Calculated properties

* Heusler Co2HfSn [Fm-3m], 119Sn Mössbauer spectrum: r²SCAN Sn isomer shift relative to CaSnO3 or SnO2 1.15 mm/s, quadrupole splitting ΔE_Q of Sn 0.00 mm/s
* trigonal Rb3CaSn2Br9 [No. 164], 119Sn Mössbauer parameters: r2SCAN+rVV10 Sn isomer shift relative to CaSnO3 or SnO2 4.16 mm/s, quadrupole splitting ΔE_Q of Sn 0.00 mm/s, EFG V_zz (Sn) -0.049 ×10²¹ V/m², EFG asymmetry parameter η at the Sn site 0.00
* HfSnO4 [I41/a], 119Sn Mössbauer spectrum: r²SCAN Sn isomer shift relative to CaSnO3 or SnO2 0.33 mm/s, quadrupole splitting ΔE_Q of Sn -0.98 mm/s, EFG V_zz (Sn) 11.8 ×10²¹ V/m², EFG asymmetry parameter η at the Sn site 0.00
* La4Sn2P [C2/m], 119Sn Mössbauer spectrum: r²SCAN Sn isomer shift relative to CaSnO3 or SnO2 1.91 mm/s, quadrupole splitting ΔE_Q of Sn -1.59 mm/s, EFG V_zz (Sn) 18.6 ×10²¹ V/m², EFG asymmetry parameter η at the Sn site 0.45
* monoclinic Cu2MnSnTe2S2 [No. 5], 119Sn Mössbauer parameters: r²SCAN Sn isomer shift relative to CaSnO3 or SnO2 1.95 mm/s, quadrupole splitting ΔE_Q of Sn 0.40 mm/s, EFG V_zz (Sn) -4.58 ×10²¹ V/m², EFG asymmetry parameter η at the Sn site 0.52
* orthorhombic Y2SnSe4 [No. 63], 119Sn Mössbauer parameters: r2SCAN+rVV10 Sn isomer shift relative to CaSnO3 or SnO2 3.89 mm/s, quadrupole splitting ΔE_Q of Sn -1.55 mm/s, EFG V_zz (Sn) 18.7 ×10²¹ V/m², EFG asymmetry parameter η at the Sn site 0.10
* rhombohedral Sr2Pd3Sn [No. 166], 119Sn Mössbauer parameters: r²SCAN Sn isomer shift relative to CaSnO3 or SnO2 1.57 mm/s, quadrupole splitting ΔE_Q of Sn -0.30 mm/s, EFG V_zz (Sn) 3.64 ×10²¹ V/m², EFG asymmetry parameter η at the Sn site 0.00
* rhombohedral EuSn2P2 [No. 166], 119Sn Mössbauer parameters: r2SCAN+rVV10 Sn isomer shift relative to CaSnO3 or SnO2 2.76 mm/s, quadrupole splitting ΔE_Q of Sn 0.59 mm/s, EFG V_zz (Sn) -7.09 ×10²¹ V/m², EFG asymmetry parameter η at the Sn site 0.00
* hexagonal ZrMnSn [No. 194], 119Sn Mössbauer parameters: r²SCAN Sn isomer shift relative to CaSnO3 or SnO2 1.57 mm/s, quadrupole splitting ΔE_Q of Sn -0.90 mm/s, EFG V_zz (Sn) 10.9 ×10²¹ V/m², EFG asymmetry parameter η at the Sn site 0.00
* cubic HfNiIrSn [No. 216], 119Sn Mössbauer parameters: r²SCAN Sn isomer shift relative to CaSnO3 or SnO2 1.17 mm/s, quadrupole splitting ΔE_Q of Sn 0.00 mm/s
* rhombohedral K2AgSn3S8 [No. 160], 119Sn Mössbauer parameters: r2SCAN+rVV10 Sn isomer shift relative to CaSnO3 or SnO2 1.10 mm/s, quadrupole splitting ΔE_Q of Sn -0.41 mm/s, EFG V_zz (Sn) 4.99 ×10²¹ V/m², EFG asymmetry parameter η at the Sn site 0.07
* tetragonal YAl2Sn [No. 123], 119Sn Mössbauer parameters: r²SCAN Sn isomer shift relative to CaSnO3 or SnO2 2.02 mm/s, quadrupole splitting ΔE_Q of Sn -1.37 mm/s, EFG V_zz (Sn) 16.6 ×10²¹ V/m², EFG asymmetry parameter η at the Sn site 0.00
* monoclinic Ag2SnF7 [No. 15], 119Sn Mössbauer parameters: r²SCAN Sn isomer shift relative to CaSnO3 or SnO2 -0.26 mm/s, quadrupole splitting ΔE_Q of Sn 0.64 mm/s, EFG V_zz (Sn) -7.48 ×10²¹ V/m², EFG asymmetry parameter η at the Sn site 0.40
* orthorhombic Nb2Ni2Sn [No. 65], 119Sn Mössbauer parameters: r²SCAN Sn isomer shift relative to CaSnO3 or SnO2 1.57 mm/s, quadrupole splitting ΔE_Q of Sn -1.20 mm/s, EFG V_zz (Sn) 14.1 ×10²¹ V/m², EFG asymmetry parameter η at the Sn site 0.42
* MgPdSn [Pnma], 119Sn Mössbauer spectrum: r²SCAN Sn isomer shift relative to CaSnO3 or SnO2 1.85 mm/s, quadrupole splitting ΔE_Q of Sn -1.11 mm/s, EFG V_zz (Sn) 13.2 ×10²¹ V/m², EFG asymmetry parameter η at the Sn site 0.28
* tetragonal CsTlSnCl4 [No. 107], 119Sn Mössbauer parameters: r2SCAN+rVV10 Sn isomer shift relative to CaSnO3 or SnO2 4.12 mm/s, quadrupole splitting ΔE_Q of Sn 0.32 mm/s, EFG V_zz (Sn) -3.91 ×10²¹ V/m², EFG asymmetry parameter η at the Sn site 0.00
* orthorhombic Sr2SnN [No. 63], 119Sn Mössbauer parameters: r2SCAN+rVV10 Sn isomer shift relative to CaSnO3 or SnO2 2.33 mm/s, quadrupole splitting ΔE_Q of Sn 0.94 mm/s, EFG V_zz (Sn) -11.2 ×10²¹ V/m², EFG asymmetry parameter η at the Sn site 0.29
* VPd14Sn [P4/mmm], 119Sn Mössbauer spectrum: r²SCAN Sn isomer shift relative to CaSnO3 or SnO2 1.37 mm/s, quadrupole splitting ΔE_Q of Sn 0.17 mm/s, EFG V_zz (Sn) -2.03 ×10²¹ V/m², EFG asymmetry parameter η at the Sn site 0.00
* tetragonal K2PbSnTe4 [No. 121], 119Sn Mössbauer parameters: r2SCAN+rVV10 Sn isomer shift relative to CaSnO3 or SnO2 1.84 mm/s, quadrupole splitting ΔE_Q of Sn 0.11 mm/s, EFG V_zz (Sn) -1.38 ×10²¹ V/m², EFG asymmetry parameter η at the Sn site 0.00
* rhombohedral Ag3In3SnS8 [No. 166], 119Sn Mössbauer parameters: r²SCAN Sn isomer shift relative to CaSnO3 or SnO2 1.13 mm/s, quadrupole splitting ΔE_Q of Sn 0.01 mm/s, EFG V_zz (Sn) -0.164 ×10²¹ V/m², EFG asymmetry parameter η at the Sn site 0.00
* rhombohedral Au4In2Sn [No. 166], 119Sn Mössbauer parameters: r²SCAN Sn isomer shift relative to CaSnO3 or SnO2 2.42 mm/s, quadrupole splitting ΔE_Q of Sn 0.52 mm/s, EFG V_zz (Sn) -6.27 ×10²¹ V/m², EFG asymmetry parameter η at the Sn site 0.00
* CaLaNi4Sn2 [P-6m2], 119Sn Mössbauer spectrum: r²SCAN Sn isomer shift relative to CaSnO3 or SnO2 1.50 mm/s, quadrupole splitting ΔE_Q of Sn -1.47 mm/s, EFG V_zz (Sn) 17.7 ×10²¹ V/m², EFG asymmetry parameter η at the Sn site 0.00
* tetragonal NbPd6Sn [No. 123], 119Sn Mössbauer parameters: r²SCAN Sn isomer shift relative to CaSnO3 or SnO2 1.62 mm/s, quadrupole splitting ΔE_Q of Sn 0.05 mm/s, EFG V_zz (Sn) -0.59 ×10²¹ V/m², EFG asymmetry parameter η at the Sn site 0.00
* tetragonal LaCdSnH [No. 129], 119Sn Mössbauer parameters: r²SCAN Sn isomer shift relative to CaSnO3 or SnO2 1.94 mm/s, quadrupole splitting ΔE_Q of Sn -0.57 mm/s, EFG V_zz (Sn) 6.88 ×10²¹ V/m², EFG asymmetry parameter η at the Sn site 0.00
* monoclinic SnTe2S6 [No. 12], 119Sn Mössbauer parameters: r2SCAN+rVV10 Sn isomer shift relative to CaSnO3 or SnO2 1.13 mm/s, quadrupole splitting ΔE_Q of Sn 0.69 mm/s, EFG V_zz (Sn) -8.19 ×10²¹ V/m², EFG asymmetry parameter η at the Sn site 0.25
* orthorhombic Ce2Zn5Sn [No. 63], 119Sn Mössbauer parameters: r²SCAN Sn isomer shift relative to CaSnO3 or SnO2 1.77 mm/s, quadrupole splitting ΔE_Q of Sn 0.69 mm/s, EFG V_zz (Sn) -8.25 ×10²¹ V/m², EFG asymmetry parameter η at the Sn site 0.20
* monoclinic InSnF7 [No. 14], 119Sn Mössbauer parameters: r²SCAN Sn isomer shift relative to CaSnO3 or SnO2 -0.39 mm/s, quadrupole splitting ΔE_Q of Sn 0.20 mm/s, EFG V_zz (Sn) -2.32 ×10²¹ V/m², EFG asymmetry parameter η at the Sn site 0.56
* tetragonal Sr2Ag3Zn4Sn [No. 115], 119Sn Mössbauer parameters: r²SCAN Sn isomer shift relative to CaSnO3 or SnO2 1.92 mm/s, quadrupole splitting ΔE_Q of Sn 0.86 mm/s, EFG V_zz (Sn) -10.4 ×10²¹ V/m², EFG asymmetry parameter η at the Sn site 0.00
* hexagonal MgZr5Sn3 [No. 193], 119Sn Mössbauer parameters: r²SCAN Sn isomer shift relative to CaSnO3 or SnO2 1.66 mm/s, quadrupole splitting ΔE_Q of Sn 0.59 mm/s, EFG V_zz (Sn) -6.72 ×10²¹ V/m², EFG asymmetry parameter η at the Sn site 0.57
* YPt6Sn [P4/mmm], 119Sn Mössbauer spectrum: r²SCAN Sn isomer shift relative to CaSnO3 or SnO2 1.44 mm/s, quadrupole splitting ΔE_Q of Sn 0.07 mm/s, EFG V_zz (Sn) -0.85 ×10²¹ V/m², EFG asymmetry parameter η at the Sn site 0.00
* hexagonal SrRh2Sn [No. 194], 119Sn Mössbauer parameters: r²SCAN Sn isomer shift relative to CaSnO3 or SnO2 1.62 mm/s, quadrupole splitting ΔE_Q of Sn -1.47 mm/s, EFG V_zz (Sn) 17.7 ×10²¹ V/m², EFG asymmetry parameter η at the Sn site 0.00
* tetragonal Rb2SnTe5 [No. 140], 119Sn Mössbauer parameters: r2SCAN+rVV10 Sn isomer shift relative to CaSnO3 or SnO2 1.85 mm/s, quadrupole splitting ΔE_Q of Sn 0.29 mm/s, EFG V_zz (Sn) -3.51 ×10²¹ V/m², EFG asymmetry parameter η at the Sn site 0.01